Calculated properties

formula & symmetry & functional & result \\
\hline
TiBe16Ge7Si8P32 & I-4 & r²SCANh & calculated energy gap including spin-orbit interaction 1.75 eV; ρ$_{calc}$ 2.91 g/cm^3; energy relative to competing phases 28 meV atom⁻¹ \\
Nb$_{2}$Te & C2/m & r²SCAN+rVV10 & magnetic moment 0.00 Bohr magnetons per atom \\